Simulation summary

RhCl(PF3)2 + H2 → RhH2Cl(PF3)2 (gas phase, oxidative addition); ωB97M-V//ωB97X-D3(BJ) (remark: this method missed its lab check on transition metals' reaction enthalpies); ΔH_rxn at 298 K -41.5 kJ/mol; reaction Gibbs energy Δ_rG at 100 °C and 1 bar 1.7 kJ/mol; reaction Gibbs energy Δ_rG at 200 °C and 1 bar 13.8 kJ/mol; reaction Gibbs energy Δ_rG at 300 °C and 1 bar 26.0 kJ/mol; reaction Gibbs energy Δ_rG at 400 °C and 1 bar 38.2 kJ/mol
amorphous InGaZnO4 with 6.9 OH per nm², surface Ga atom (bonded to 5 O; 2.1 Å below the adsorbate-free surface's top heavy atom) beside intact adsorbed InCl3, coverage 0.86 per nm²; r2SCAN ΔSCF on r2SCAN+rVV10 geometries (remark: its lab check passed, but had no case like this; one small patch, and a learned potential made the glass; the surface is metastable, as it has a lower form; partly dissociated, with a bond stretched by over 18%; its calibration, in a metal, may not carry over; a bond of the surface opens); Ga 2p3/2 core ionization energy (relative to the vacuum level of the surface with no adsorbate, calibrated using one experimental peak) 1121.86 eV
the reaction Ru(acac)2(CO)2* → Ru(CH3C(O)CHC(CH2)O)(acac)(CO)2* + H* on Ru(0001) precovered with 1.3 acac per nm², 1.59 nm² cell, acac: acetylacetonate; rev-vdW-DF2 (remark: the barrier may be too high, as the path starts above the reactants' lowest state); TS C···H distance (bond cleavage) 1.50 Å; magnitude of the imaginary vibrational wavenumber at the saddle point, slab kept rigid 808 1/cm; net atomic Bader charges summed over the adsorbate in the transition state -1.07 e; zero-point energy correction to the forward activation energy -0.11 eV
fluorinated β-Ga2O3(010), θ(F) = 11.6 nm⁻², reaction Ga* + 3 F* + 3 HCl(g) → Ga vacancy + GaCl3(g) + 3 HF(g) at a top Ga atom (originally bonded to 3 F and 2 O), 1.37 nm² slab cell; HSE06-D3(BJ)//r2SCAN+rVV10 (remark: r2SCAN+rVV10 missed its lab check on which materials etch; the surface is metastable, as it has a lower form); overall reaction energy, normalized per atom removed 3.01 eV
amorphous SiO2 with 4.1×10¹⁴ OH/cm², reaction O-H* + MoO2Cl2 → O-MoO2Cl* + HCl at a full inhibitor layer of butyltrihydroxysilane (bound by Si(nBu)(OH)3 + H* → SiC4H11O2* + H2O; 2.8 per nm²), in-plane cell area 1.45 nm²; optB88-vdW//r2SCAN+rVV10 (remark: not checked against measurements; one patch of a glass that a learned potential made; the slab has a lower form); reaction energy before product desorption, relative to the separated reactants 0.10 eV
gas-phase reaction HfCp2Cl2 + SiF(OH)(OSiH3)2 → Hf(OSiF(OSiH3)2)CpCl2 + CpH, second reactant: a molecular model of a silanol beside a fluoride; surface modeled: silica; PW6B95-D3(BJ)//ωB97X-D3(BJ) (remark: not checked against measurements); ΔH_rxn at 298 K -15.1 kJ/mol
Si28B24N54C8H10 model of amorphous SiBCN with 8 at.% hydrogen, reaction B-N + H2 → B-H + H-N of one molecule with one B-N bond, at one 1.46 Å bond picked as typical, with the attacked B bonded to 2 N and 1 C, and the leaving N to 2 B and 1 Si at angles of 113° and 137° to the bond, in the product; r2SCAN+rVV10 (remark: the glass is a bond-switching model); interatomic distance from the attacked B center to the leaving-group N 2.51 Å; interatomic distance from the attacked B center to the attacking H of the reacting molecule 1.20 Å; interatomic distance between the reacting molecule's attacking H and the migrating H 3.72 Å; distance of the transferred hydrogen atom from the leaving nitrogen atom 1.02 Å
reaction cyclo[C(CH2CH3)CH2CH2CHCH]* → EtCpH* + H* on Co(0001), EtCpH: 1-ethylcyclopentadiene; RPBE//rev-vdW-DF2; E_a from the adsorbed reactant 0.44 eV
gaseous In(NEtMe)2⁺, singlet, cation of: bis(ethylmethylamido)indium; ωB97X-D3(BJ) (remark: the ion is at best metastable); In Hirshfeld charge 0.81 e; Hirshfeld charge on each ethylmethylamido ligand 0.10 e
borophosphosilicate glass (BPSG) with 3 B and 2 P atoms per 14 Si atoms (Si28B6P4O75 cell), one Ne atom, static geometry at the minimum-energy site of one simulation cell, centre 2.83 Å from the closest atom of the guest-free glass, closest contact Ne···O = 2.86 Å; r2SCAN+rVV10 (remark: the glass is a bond-switching model); ω_harm of the guest (highest mode, fixed host) 110 1/cm; 2nd largest harmonic wavenumber of the guest species with the host immobilized 60 1/cm; ω_harm of the guest (3rd highest mode, fixed host) 60 1/cm
Σ3 (112)[1-10] symmetric tilt grain boundary in bcc W; RPBE (remark: not checked against measurements); separation work 5.84 J m⁻²
monoclinic ZrO2, space group P21/c, doped with cobalt (9.38% of cation sites) and containing 4.69% compensating oxygen vacancies, fully relaxed Zr29Co3O61 supercell, one special quasi-random structure; hybrid DFT (HSE06); average clamped static dielectric constant 18.4; lowest principal static κ at fixed strain 16.2; intermediate principal value of the clamped static dielectric tensor 19.2; ε_max^S (static, largest principal value) 19.8